r2SCAN run on B2C5LiN (space group Pnma, no. 62), (001) face finished: surface formation energy = 0.06 J/m2
r2SCAN run on YFeC (space group P42/mmc), (211) surface finished: surface formation energy = 1.91 J/m2
PBEsol run on Ni2Pd4Y (space group Cmmm, no. 65), (001) face finished: surface formation energy = 1.86 J/m2
r2SCAN run on Hf3TaGaSi (space group C2), (11-1) surface finished: surface formation energy = 2.29 J/m2
r2SCAN run on As2BiGeIn3Sn (space group R3m, no. 160), (0001) face finished: surface formation energy = 0.51 J/m2
r2SCAN run on ScZn2 (space group P63/mmc, no. 194), (10-13) face finished: surface formation energy = 1.48 J/m2
r2SCAN run on nickel(II) sulfide (space group Fm-3m, no. 225), (331) face finished: surface formation energy = 1.06 J/m2
r2SCAN run on ScTiCN (space group R3m), (10-14) surface finished: surface formation energy = 1.45 J/m2
r²SCAN+rVV10 run on SrCd2Sb2 (space group P-3m1), (01-13) surface finished: surface formation energy = 0.63 J/m2
r2SCAN run on B2S (space group I41/amd), (102) surface finished: surface formation energy = 1.56 J/m2
r2SCAN run on magnesium orthosilicate (space group Imma, no. 74), (110) face finished: surface formation energy = 0.87 J/m2
r2SCAN run on Pb2HfReO6 (space group C2/m), (11-1) surface (remark: perhaps lowered by a distortion) finished: surface formation energy = 0.97 J/m2